Simulation summary

CH3OH adsorbed on Ru(0001) precovered with 1.3 PhEt per nm², 1.59 nm² cell, PhEt: ethylbenzene
functional: optB88-vdW//rev-vdW-DF2
remark: the same calculation in rev-vdW-DF2 missed its lab check on clean surfaces
adsorption energy (negative if bound): -0.65 eV

adsorbed CH3 on Si–Ti-terminated C54-TiSi2(131) (lattice constants ordered a < b < c)
functional: r²SCAN+rVV10//rev-vdW-DF2
remark: the same calculation in rev-vdW-DF2 missed its lab check
adsorption energy (negative if bound): -2.25 eV
formation energy (against CH4(g) and H2(g)): 0.10 eV

SiFI3* on Si-terminated t-WSi2(112)
functional: RPBE//rev-vdW-DF2
remark: the same calculation in rev-vdW-DF2 missed its lab check
adsorption energy (negative if bound): 0.32 eV
formation energy (against HF(g), SiH4(g), HI(g) and H2(g)): -2.49 eV

PhSH adsorbed on dried amorphous SiO2, with strained, exposed Si and 1.4 free OH per nm², coverage 0.69 per nm², intact
functional: r²SCAN+rVV10
remark: this method missed its lab check; one small patch, and a learned potential made the glass; the surface is metastable, as it has a lower form
adsorption energy (negative if bound): -1.11 eV

Ta(NtBu)(NEt2)3 adsorbed on bare MgO(100), coverage 0.57 per nm², intact
functional: r²SCAN+rVV10
remark: not checked against measurements
adsorption energy (negative if bound): -1.15 eV

AsH3 adsorbed on chlorinated monoclinic HfO2(-111), with 2.3 terminal Cl and 6.9 bridging Cl per nm², coverage 0.76 per nm², intact
functional: ωB97M-V//r²SCAN+rVV10
remark: not checked against measurements
adsorption energy (negative if bound): -0.27 eV

CpH adsorbed on Ir(111), with a quarter layer of O in fcc hollows (2×2), coverage 0.98 per nm², intact
functional: r²SCAN+rVV10
remark: not checked against measurements; a bond of the surface opens
adsorption energy (negative if bound): -1.96 eV

CF3/Si(100)-p(2×2), clean surface with buckled dimers, coverage 0.85 per nm², intact
functional: HSE06-D3//r²SCAN+rVV10
remark: the same calculation in r2SCAN+rVV10 missed its lab check; at best metastable, as a reacted form is lower in r2SCAN+rVV10
adsorption energy (negative if bound): -2.86 eV

OH adsorbed on Si0.5Ge0.5(100), with OH on each dimer's Si and H on its Ge, on alternate sides of the row, coverage 0.82 per nm², intact
functional: rev-vdW-DF2//r²SCAN+rVV10
remark: not checked against measurements; one random arrangement of the alloy; a bond of the surface opens
adsorption energy (negative if bound): -3.20 eV

atomic H adsorbed on bare hexagonal La2O3(0001), coverage 0.83 per nm²
functional: r²SCAN+rVV10
remark: not checked against measurements
adsorption energy (negative if bound): -0.81 eV
adsorption energy (against half a free H2 molecule): 1.53 eV

N2H4 adsorbed on the hydroxylated bixbyite Y2O3 (111) surface (3.1 bridging OH nm⁻²), coverage 0.52 per nm², intact
functional: ωB97M-V//r²SCAN+rVV10
remark: not checked against measurements
adsorption energy (negative if bound): -1.27 eV

SiMe3(NMe2) adsorbed on bare α-Al2O3(0001), coverage 0.73 per nm², intact
functional: RPA+rSE@PBEsol//r²SCAN+rVV10
remark: not checked against measurements
adsorption energy (negative if bound): -2.30 eV